substrate-free Hf₀.₅Zr₀.₅O₂ film with a thickness of 6 cation layers, cut parallel to the (100) plane of the polar Pca21 crystal, polarization along the c axis, alternating Hf/Zr layers, coverage of 2 HCl per 26 Å² on each surface by r2SCAN+rVV10 (remark: not checked against measurements) -> mean bond distance from O to its 4 nearest-neighbor cations at the surface the polarization points toward 2.20 angstrom, mean Bader partial charge on oxygen atoms bridging 4 cations at the face toward which the polarization points -1.34 e, average cation–OH bond length for 2-fold coordinated OH on the positive polar surface 2.06 angstrom, mean Bader charge on OH bonded to 2 cations at the positive polar face -0.64 e
a free-standing (111) film of 5 cation layers cut from monoclinic (P21/c) ZrO2, with 1 HF taken up on each face per 49 Å² cell by r2SCAN+rVV10 (remark: not checked against measurements) -> average metal–oxygen bond distance for surface O bonded to 4 cations 2.21 angstrom, mean Bader charge qB of μ_4-O at the surface -1.35 e, avg. M–OH bond length (surface OH, bound to 2 cations) 2.15 angstrom, average Bader charge of surface OH bonded to 2 cations -0.67 e
unsupported (001) nanosheet comprising 8 cationic layers of t-HfO₂ (P42/nmc), orientation given for a 3.6 × 3.6 × 5.2 Å bulk cell, each surface carrying 2 adsorbed H₂O per 25 Å² by r2SCAN+rVV10 (remark: not checked against measurements; it may have no barrier to the lower form; only metastable) -> average metal–oxygen bond distance for surface O bonded to 4 cations 2.20 angstrom, mean Bader charge qB of μ_4-O at the surface -1.33 e, avg. M–OH bond length (surface OH, bound to 2 cations) 2.20 angstrom, average Bader charge of surface OH bonded to 2 cations -0.68 e
freestanding corundum-type Al₂O₃ (α phase, R3̄c) nanosheet with (011̄2) faces and a thickness of 8 cation layers, indexed with a = 4.8 Å, b = 4.8 Å, c = 13.0 Å, 1 × (O → 2 F) per 24 Å² surface cell on each side by r2SCAN+rVV10 (remark: not checked against measurements) -> average metal–oxygen bond distance for surface O bonded to 4 cations 1.92 angstrom, mean Bader charge qB of μ_4-O at the surface -1.67 e
unsupported MgO(110) film (NaCl structure, Fm-3m, 7 cation layers), clean surface by r2SCAN+rVV10 (remark: not checked against measurements) -> average metal–oxygen bond distance for surface O bonded to 4 cations 2.06 angstrom, mean Bader charge qB of μ_4-O at the surface -1.64 e
free-standing (0001) film of 10 cation layers cut from layered hexagonal (P63/mmc) ZnO, Miller indices referred to a 3.4 × 3.4 × 4.4 Å cell, clean surface by r2SCAN+rVV10 (remark: not checked against measurements) -> average metal–oxygen bond distance for surface O bonded to 4 cations 2.04 angstrom, mean Bader charge qB of μ_4-O at the surface -1.26 e